{"formula": "C5H5Cs", "sg": "Pnma", "xc": "r²SCAN+rVV10", "mean Bader charge (Cs) [e]": 0.83, "mean Bader charge (C) [e]": -0.17, "mean Bader charge (H) [e]": 0.00}
{"formula": "triclinic C10H22MgN4O16P4", "sg": "P-1, triclinic", "xc": "r²SCAN+rVV10", "mean Bader charge (N) [e]": -1.35, "mean Bader charge (H) [e]": 0.41, "mean Bader charge (Mg) [e]": 1.79, "mean Bader charge (C) [e]": 0.33, "mean Bader charge (P) [e]": 3.62, "mean Bader charge (O) [e]": -1.45}
{"formula": "trigonal ScAgBaF6", "sg": "P-31c, trigonal", "xc": "r2SCAN", "mean Bader charge (Ag) [e]": 0.78, "mean Bader charge (Ba) [e]": 1.77, "mean Bader charge (Sc) [e]": 2.25, "mean Bader charge (F) [e]": -0.80}
{"formula": "CrAl3", "sg": "Pm-3m", "xc": "r2SCAN", "mean Bader charge (Cr) [e]": -0.16, "mean Bader charge (Al) [e]": 0.05}
{"formula": "Y5Ir4Si14", "sg": "P21/c", "xc": "r2SCAN", "mean Bader charge (Y) [e]": 1.69, "mean Bader charge (Ir) [e]": -1.93, "mean Bader charge (Si) [e]": -0.05}
{"formula": "CoIrGaAl", "sg": "F-43m", "xc": "r2SCAN", "mean Bader charge (Co) [e]": -0.36, "mean Bader charge (Ir) [e]": -2.40, "mean Bader charge (Ga) [e]": 0.62, "mean Bader charge (Al) [e]": 2.15}
{"formula": "tetragonal HfP4S12", "sg": "I4_1/a, tetragonal", "xc": "r2SCAN", "mean Bader charge (Hf) [e]": 2.25, "mean Bader charge (P) [e]": 1.55, "mean Bader charge (S) [e]": -0.70}
{"formula": "tetragonal Co4TaTi5", "sg": "P4/mmm, tetragonal", "xc": "r2SCAN", "mean Bader charge (Ti) [e]": 1.25, "mean Bader charge (Ta) [e]": -0.88, "mean Bader charge (Co) [e]": -1.34}